Simulation summary

amorphous In-Ga-Zn-O (In:Ga:Zn = 4:1:1), O atom (bonded to 4 In; to 3 In without the defect; 3.09 Å from the defect) at interstitial H (charge +1; as a hydroxyl; nearest metals In at 2.6 Å, In at 2.6 Å, In at 2.7 Å, In at 3.2 Å and In at 3.5 Å) / DFT-r2SCAN (remark: not checked against measurements; a learned potential made the glass; the structure isn't a minimum in HSE06; without the cell's charged background, about 0.2 eV higher per unit of positive charge; with the core hole its sign may differ) / initial-state contribution to the O 1s binding energy shift from the average over O atoms in the defect-free film: 0.05 eV / initial-state O 1s core-level binding energy shift relative to the same atom in the defect-free structure: -0.02 eV
amorphous Ga2O3, O atom (bonded to 3 Ga; 3.71 Å from the defect) at an O vacancy holding two H (charge +2; as one H on metal and a hydroxyl; the missing O was bonded to 4 Ga; nearest metals Ga at 1.8 Å, Ga at 2.1 Å, Ga at 2.2 Å, Ga at 2.4 Å and Ga at 3.3 Å) / DFT-r2SCAN (remark: not checked against measurements; a learned potential made the glass; without the cell's charged background, about 0.2 eV higher per unit of positive charge; with the core hole its sign may differ) / initial-state contribution to the O 1s binding energy shift from the average over O atoms in the defect-free film: 0.17 eV / initial-state O 1s core-level binding energy shift relative to the same atom in the defect-free structure: 0.07 eV
amorphous In2O3, O atom (bonded to 3 In; 2.46 Å from the defect) at interstitial H (charge -1; as a hydroxyl; nearest metals In at 2.6 Å, In at 2.7 Å, In at 2.7 Å, In at 3.2 Å and In at 3.2 Å) / DFT-r2SCAN (remark: not checked against measurements; a learned potential made the glass; it may ionize in a larger cell; metals trap two of the electrons, and in HSE06 such forms are almost never as stable as charge +1; includes a lasting rearrangement of the glass; without the cell's charged background, about 0.2 eV higher per unit of positive charge; with the core hole its sign may differ) / initial-state contribution to the O 1s binding energy shift from the average over O atoms in the defect-free film: 0.00 eV / initial-state O 1s core-level binding energy shift relative to the same atom in the defect-free structure: 0.31 eV
amorphous In-Ga-Zn-O (In:Ga:Zn = 3:1:1), O atom (bonded to 2 Ga and 1 Zn; to 1 In, 2 Ga and 1 Zn without the defect; 3.78 Å from the defect) at interstitial H (charge +1; as a hydroxyl; nearest metals In at 2.6 Å, In at 2.7 Å, In at 2.8 Å, Ga at 2.8 Å and In at 3.0 Å) / DFT-r2SCAN (remark: not checked against measurements; a learned potential made the glass; without the cell's charged background, about 0.2 eV higher per unit of positive charge; with the core hole its sign may differ) / initial-state contribution to the O 1s binding energy shift from the average over O atoms in the defect-free film: 0.84 eV / initial-state O 1s core-level binding energy shift relative to the same atom in the defect-free structure: -0.10 eV
amorphous In-Ga-Zn oxide (In:Ga:Zn = 2:1:2), O atom (bonded to 2 In and 2 Ga; 2.99 Å from the defect) at an O vacancy (charge 0; the missing O was bonded to 1 In, 1 Ga and 2 Zn; nearest metals Zn at 1.6 Å, Ga at 1.8 Å, Zn at 1.8 Å, In at 2.9 Å and Zn at 3.4 Å) / DFT-r2SCAN (remark: not checked against measurements; a learned potential made the glass; with the core hole its sign may differ) / initial-state contribution to the O 1s binding energy shift from the average over O atoms in the defect-free film: 0.17 eV / initial-state O 1s core-level binding energy shift relative to the same atom in the defect-free structure: 0.09 eV
amorphous InGaZnO4 (cooled at 270 K/ps), O atom (bonded to 1 In, 1 Ga and 1 Zn; 2.68 Å from the defect) at an O vacancy holding one H (charge -1; as H on metal; the missing O was bonded to 2 In, 1 Ga and 1 Zn; nearest metals In at 1.9 Å, Ga at 1.9 Å, Zn at 2.0 Å, In at 2.7 Å and Ga at 3.6 Å) / DFT-r2SCAN (remark: not checked against measurements; a learned potential made the glass; it may ionize in a larger cell; metals trap two of the electrons, and in HSE06 such forms are almost never as stable as charge +1; without the cell's charged background, about 0.2 eV higher per unit of positive charge; with the core hole its sign may differ) / initial-state contribution to the O 1s binding energy shift from the average over O atoms in the defect-free film: -0.25 eV / initial-state O 1s core-level binding energy shift relative to the same atom in the defect-free structure: -0.22 eV
amorphous In-Ga-Zn-O (In:Ga:Zn = 1:2:1), O atom (bonded to 1 In, 1 Ga and 1 Zn; 3.88 Å from the defect) at interstitial H (charge +1; as a hydroxyl; nearest metals Ga at 2.4 Å, In at 2.6 Å, In at 2.7 Å, In at 2.9 Å and In at 3.0 Å) / DFT-r2SCAN (remark: not checked against measurements; a learned potential made the glass; without the cell's charged background, about 0.2 eV higher per unit of positive charge; with the core hole its sign may differ) / initial-state contribution to the O 1s binding energy shift from the average over O atoms in the defect-free film: -0.15 eV / initial-state O 1s core-level binding energy shift relative to the same atom in the defect-free structure: 0.00 eV
amorphous InGaZnO₄ with an amorphous Al₂O₃ overlayer, model's only O atom bonded to three Ga in the amorphous InGaZnO4 in a stack / PBEsol on HSE06 geometries (remark: atoms' shifts narrowly missed their lab check; one small model of the interface) / O 1s binding energy shift in the initial-state approximation, relative to the average binding energy in the interior of the amorphous InGaZnO₄: 0.19 eV
amorphous In-Ga-Zn-O (In:Ga:Zn = 1:3:2), O atom (bonded to 3 In and 1 Ga; 3.41 Å from the defect) at interstitial H (charge -1; as H on metal; nearest metals Zn at 1.7 Å, In at 1.8 Å, Ga at 2.8 Å, In at 3.2 Å and Zn at 3.2 Å) / DFT-r2SCAN (remark: not checked against measurements; a learned potential made the glass; the structure isn't a minimum in HSE06; usually not the lowest form at this charge; without the cell's charged background, about 0.2 eV higher per unit of positive charge; with the core hole its sign may differ) / initial-state contribution to the O 1s binding energy shift from the average over O atoms in the defect-free film: -0.01 eV / initial-state O 1s core-level binding energy shift relative to the same atom in the defect-free structure: 0.27 eV
amorphous In-Ga-O with In:Ga = 1:1, O atom (bonded to 1 In and 2 Ga; 3.37 Å from the defect) at an O vacancy (charge +2; the missing O was bonded to 1 In and 2 Ga; nearest metals Ga at 2.3 Å, Ga at 2.3 Å, Ga at 2.6 Å, Ga at 2.8 Å and In at 3.1 Å) / DFT-r2SCAN (remark: not checked against measurements; a learned potential made the glass; without the cell's charged background, about 0.2 eV higher per unit of positive charge; with the core hole its sign may differ) / initial-state contribution to the O 1s binding energy shift from the average over O atoms in the defect-free film: -0.43 eV / initial-state O 1s core-level binding energy shift relative to the same atom in the defect-free structure: 0.12 eV
amorphous In-Ga-Zn oxide (In:Ga:Zn = 3:2:1), O atom (bonded to 2 In and 2 Zn; 3.02 Å from the defect) at an O vacancy holding two H (charge 0; as two H on metals; the missing O was bonded to 2 In, 1 Ga and 1 Zn; nearest metals Zn at 1.9 Å, Ga at 2.1 Å, In at 2.5 Å, In at 3.1 Å and In at 3.6 Å) / DFT-r2SCAN (remark: not checked against measurements; a learned potential made the glass; with the core hole its sign may differ) / initial-state contribution to the O 1s binding energy shift from the average over O atoms in the defect-free film: 0.36 eV / initial-state O 1s core-level binding energy shift relative to the same atom in the defect-free structure: 0.00 eV
amorphous In-Ga-Zn oxide (In:Ga:Zn = 1:3:6), O atom (bonded to 1 In, 2 Ga and 1 Zn; 3.17 Å from the defect) at an O vacancy holding one H (charge +1; as H on metal; the missing O was bonded to 1 Ga and 3 Zn; nearest metals Zn at 1.7 Å, Zn at 1.9 Å, Zn at 2.2 Å, Ga at 2.9 Å and Zn at 2.9 Å) / DFT-r2SCAN (remark: not checked against measurements; a learned potential made the glass; without the cell's charged background, about 0.2 eV higher per unit of positive charge; with the core hole its sign may differ) / initial-state contribution to the O 1s binding energy shift from the average over O atoms in the defect-free film: 0.23 eV / initial-state O 1s core-level binding energy shift relative to the same atom in the defect-free structure: 0.31 eV
amorphous Ga-Zn-O with Ga:Zn = 1:5, O atom (bonded to 4 Zn; 3.89 Å from the defect) at interstitial H (charge -1; as H on metal; nearest metals Ga at 1.6 Å, Zn at 2.0 Å, Zn at 2.8 Å, Zn at 2.9 Å and Zn at 3.1 Å) / DFT-r2SCAN (remark: not checked against measurements; a learned potential made the glass; usually not the lowest form at this charge; includes a lasting rearrangement of the glass; without the cell's charged background, about 0.2 eV higher per unit of positive charge; with the core hole its sign may differ) / initial-state contribution to the O 1s binding energy shift from the average over O atoms in the defect-free film: -0.56 eV / initial-state O 1s core-level binding energy shift relative to the same atom in the defect-free structure: -0.26 eV
amorphous In-Ga-O with In:Ga = 1:5, O atom (bonded to 2 In and 1 Ga; 3.55 Å from the defect) at interstitial H (charge +1; as a hydroxyl; nearest metals In at 2.4 Å, Ga at 2.5 Å, In at 2.6 Å, Ga at 3.0 Å and Ga at 3.4 Å) / DFT-r2SCAN (remark: not checked against measurements; a learned potential made the glass; without the cell's charged background, about 0.2 eV higher per unit of positive charge; with the core hole its sign may differ) / initial-state contribution to the O 1s binding energy shift from the average over O atoms in the defect-free film: -0.32 eV / initial-state O 1s core-level binding energy shift relative to the same atom in the defect-free structure: -0.02 eV
amorphous In-Ga-Zn-O (In:Ga:Zn = 1:1:4), O atom (bonded to 1 In and 3 Zn; 3.82 Å from the defect) at interstitial H (charge +1; as a hydroxyl; nearest metals Zn at 2.3 Å, Zn at 2.5 Å, Zn at 2.5 Å, In at 2.6 Å and Ga at 2.7 Å) / DFT-r2SCAN (remark: not checked against measurements; a learned potential made the glass; without the cell's charged background, about 0.2 eV higher per unit of positive charge; with the core hole its sign may differ) / initial-state contribution to the O 1s binding energy shift from the average over O atoms in the defect-free film: -0.17 eV / initial-state O 1s core-level binding energy shift relative to the same atom in the defect-free structure: 0.05 eV
amorphous In-Ga-Zn-O (In:Ga:Zn = 3:1:2), O atom (bonded to 1 In and 3 Zn; 3.60 Å from the defect) at an O vacancy holding one H (charge -1; as H on metal; the missing O was bonded to 2 In and 1 Ga; nearest metals In at 2.0 Å, In at 2.3 Å, Ga at 2.4 Å, Ga at 3.0 Å and Zn at 3.5 Å) / DFT-r2SCAN (remark: not checked against measurements; a learned potential made the glass; metals trap two of the electrons, and in HSE06 such forms are almost never as stable as charge +1; without the cell's charged background, about 0.2 eV higher per unit of positive charge; with the core hole its sign may differ) / initial-state contribution to the O 1s binding energy shift from the average over O atoms in the defect-free film: -0.01 eV / initial-state O 1s core-level binding energy shift relative to the same atom in the defect-free structure: 0.00 eV